DFT results

formula & symmetry & system & theory & remark & formation energy [eV/atom] \\
\hline
TiTaW & Imma & - & DFT (r2SCAN) & - & 0.00 \\
HfMgZn$_4$ & No. 216 & superlattice, 1/1 stacking & PET-MAD-S 1.6 (machine-learned potential) & - & -0.14 \\
Ni$_2$SeS & No. 187 & superlattice, 3/3 stacking & r2SCAN+rVV10 & doubtful: it includes the strain energy of another functional's geometry & -0.34 \\
CdZnSSe & P3m1 & - & DFT (LDA) & doubtful: it includes the strain energy of another functional's geometry & -0.67 \\
HfTiSe2S2 & P3m1 & - & PBE+D3(BJ) & - & -1.37 \\
PbMgSe$_2$ & No. 186 & - & DFT (PBEsol) & - & -0.72 \\
NiPtAg2Cu4 & P4/mmm & 2 + 2 superlattice & DFT (PBEsol) & - & 0.05 \\
HfSn$_3$Se$_8$ & No. 8 & - & optB88-vdW & - & -0.55 \\
TaNbPb2S4 & P-6m2 & 1 + 1 superlattice & PET-OMAD-S (machine-learned potential) & - & -0.97 \\
MgZnO$_2$ & No. 187 & - & SevenNet-0 (machine-learned potential) & - & -2.05 \\
PtNiSi$_2$ & No. 31 & - & DFT (r2SCAN) & doubtful: it includes the strain energy of another functional's geometry & -0.55 \\
HgZnSeS & No. 160 & superlattice, 4/4 stacking & DFT (PBE) & - & -0.42 \\
epsilon-Ni$_3$N & - & - & DFT (PBEsol) & - & -0.07 \\
Pb$_4$C$_2$SnGe & No. 156 & superlattice, 1/1 stacking & SevenNet-0 (machine-learned potential) & - & 0.94 \\
Pd2GeSi & Pmn21 & - & DFT (PBE) & doubtful: it includes the strain energy of another functional's geometry & -0.47 \\
CsRbSn$_2$Br$_6$ & No. 123 & superlattice, 2/2 stacking & PET-OMAD-S (machine-learned potential) & - & -1.31 \\